| Compound | System | Theory | Remark | Mean S–Si bond distance between adsorbate and surface [Å] | Mean Bader charge of the largest adsorbed fragment of a molecule [e] | Δμz of the cell relative to the uninhibited surface, with z along the outward normal and positive meaning positive end outward [e Å] |
|---|---|---|---|---|---|---|
| amorphous Si3N4 surface with 4.3 NH2 nm⁻² and 4.3 NH nm⁻² | full inhibitor layer of CF3C2H4SH (bound by CF3C2H4SH + NH2* → C3H4SF3* + NH3), 1.16 nm² periodic slab, molecular surface concentration 3.4 nm⁻² | r2SCAN+rVV10 | one patch of a glass that a learned potential made; the slab has a lower form; this layer may not form | 2.15 | -0.72 | -1.11 |